{"compound": "CsMoTeO₆", "space_group": "Imma", "method": "DFT-PBE", "net moment [μB per atom]": 0.00}
{"compound": "Ag2PtCl6", "space_group": "R-3", "method": "optB86b-vdW", "net moment [μB per atom]": 0.00}
{"compound": "Lu3RhO6", "space_group": "R3", "method": "r²SCAN+rVV10", "net moment [μB per atom]": 0.00}
{"compound": "MnCrS2", "space_group": "R3m", "method": "DFT (r2SCAN)", "remark": "the magnetic order is undecided", "net moment [μB per atom]": 0.38}
{"compound": "KGaGe₂S₆", "space_group": "P1", "method": "r²SCAN+rVV10", "net moment [μB per atom]": 0.00}
{"compound": "CaGaO(BO₃)", "space_group": "Ccc2", "method": "DFT (r2SCAN)", "net moment [μB per atom]": 0.00}
{"compound": "RbSrPa₂O₆", "space_group": "P2₁/m", "method": "DFT (r2SCAN)", "remark": "the magnetic order is undecided", "net moment [μB per atom]": 0.10}
{"compound": "AgBaF₄", "space_group": "I4/mcm", "method": "DFT-PBE", "net moment [μB per atom]": 0.00}
{"compound": "hafnium oxide phosphate", "space_group": "C2/m", "method": "DFT (r2SCAN)", "net moment [μB per atom]": 0.00}
{"compound": "La2Ni8B2H", "space_group": "Cmm2", "method": "DFT (r2SCAN)", "net moment [μB per atom]": 0.00}
{"compound": "BiSb(BO₃)₂", "space_group": "P2₁", "method": "hybrid DFT (HSE06)", "net moment [μB per atom]": 0.00}
{"compound": "CeMgN₂", "space_group": "R3̄m", "method": "DFT (r2SCAN)", "net moment [μB per atom]": 0.00}
{"compound": "ordered K₀.₂Na₀.₈F", "space_group": "R3̄m", "method": "r²SCAN+U", "net moment [μB per atom]": 0.00}
{"compound": "CuNbS₂", "space_group": "P6₃mc", "method": "DFT (r2SCAN)", "net moment [μB per atom]": 0.00}
{"compound": "PbCu₂Pd₄O₈", "space_group": "I4/mmm", "method": "DFT (r2SCAN)", "net moment [μB per atom]": 0.00}
{"compound": "LiCuO₂", "space_group": "C2/m", "method": "DFT-PBE", "net moment [μB per atom]": 0.00}
{"compound": "magnesium metaborate", "space_group": "P2₁", "method": "r²SCAN0", "net moment [μB per atom]": 0.00}
{"compound": "FeBrF₂", "space_group": "P4/nmm", "method": "r²SCAN+rVV10", "net moment [μB per atom]": 0.00}
{"compound": "Lu₂TiO₅", "space_group": "P2₁/m", "method": "DFT (r2SCAN)", "net moment [μB per atom]": 0.00}
{"compound": "Cs3SbS2F4", "space_group": "P1", "method": "r²SCAN+rVV10", "net moment [μB per atom]": 0.00}
{"compound": "Ta₃Re₂S", "space_group": "P4/nmm", "method": "r²SCAN+rVV10", "net moment [μB per atom]": 0.00}
{"compound": "CsLiCl2", "space_group": "C2/c", "method": "r²SCAN+rVV10", "net moment [μB per atom]": 0.00}
{"compound": "LuAsO3", "space_group": "R3c", "method": "hybrid DFT (HSE06)", "net moment [μB per atom]": 0.00}
{"compound": "CsNbN2", "space_group": "I-42d", "method": "r²SCAN+rVV10", "net moment [μB per atom]": 0.00}